First-principles data

We ran DFT-LDA on AlCoSi in P21/m (remark: doubtful: the average over energy may be far from the value at the Fermi level itself, and can even change the other way) and found that its density of states within about 0.4 eV of the Fermi level is 0.455 states/eV per atom.
When Cs2AgFeCl6 in Fm-3m is calculated with MACE-MPA-0 (machine-learned potential) (remark: not the ground state), the volume is 27.5 Å³ per atom.